First-principles data

BeZn5Se6 [P3m1] was studied in PBEsol, where its static dielectric constant κ equals 9.6.
Ag2B [P63/mmc] was studied in SCAN, where its V/N equals 14.0 Å³ per atom.
Within HSE06, Ga5PAsSb3 [Imm2] is found to have a calculated VBM–CBM gap of 0.91 eV.
A15 V3Pd was studied in r²SCAN, where its Poisson's ratio νH in the Hill approximation equals 0.317, its longitudinal sound speed in the polycrystalline material equals 6.495 km s⁻¹, its polycrystalline transverse sound velocity equals 3.363 km s⁻¹ and its θD from elastic constants equals 468.3 K.